Crystal  Space group  Functional  Volume [Å3/atom]
ZrVO4  P-3m1, No. 164  DFT-LDA  11.9